With PBEsol, we obtain for Co3Pd (P63/mmc) (magnetic moments reversed on every other (0001) plane) a density of states within about 0.2 eV of the Fermi level of 1.950 states/eV per atom, a largest spin moment on one atom of 1.475 μB and an energy relative to the ferromagnetic start of 315.5 meV per Co atom.
Calculations on cubic cesium zirconium iodide (lattice fixed to that of Cs2UI6) with HSE06 yield a calculated band gap of 2.72 eV.
With vdW-DF-cx, we obtain for TaCo3 (P63/mmc) a formation energy of -0.29 eV/atom.
With PET-OMat-S (machine-learned potential), we obtain for Cr5Ir (P4/mmm) (under biaxial strain of -1% in the (100) plane) an energy relative to the unstrained cell of 3.155 meV/atom and a mean in-plane stress, positive in tension of -4.217 GPa.